{"compound": "CaPd4Si12", "space_group": "Im-3", "method": "r2SCAN meta-GGA", "field gradient's asymmetry (Si)": 0.60}
{"compound": "La2CdCoO6", "space_group": "R-3", "method": "r2SCAN+U", "distance to the next valence band of its spin [eV]": 0.00}
{"compound": "Sr2PdGaN", "space_group": "P21/m", "method": "r2SCAN meta-GGA", "permittivity at 633 nm (ε1)": 3.1, "permittivity at 633 nm (ε2)": 2.9}
{"compound": "La4Ge2C", "space_group": "Cmce", "method": "r2SCAN meta-GGA", "field gradient Vzz (Ge) [×10²¹ V/m²]": -3.86, "field gradient's asymmetry (Ge)": 0.42, "quadrupole coupling size (Ge) [MHz]": 18.3, "highest NQR line (Ge) [MHz]": 3.00, "field gradient Vzz (C) [×10²¹ V/m²]": 0.70, "field gradient's asymmetry (C)": 0.32}